Calculated properties

| Compound | Theory | Remark | Result |
|---|---|---|---|
| P6/mmm SrPd5(10-10) on Cmcm Al2TiO5(011) | r²SCAN+rVV10 | - | shortest interfacial contact distance 2.10 Å; interfacial dipole shift -0.443 eV |
| CaSnF6(01-12) [R-3] with an YSi2(101) [I41/amd] overlayer | r²SCAN+rVV10 with HSE06 band edges | this method failed a lab check: a barrier's change between two metals on one substrate | ΦBn 1.09 eV; ΦBp 6.88 eV |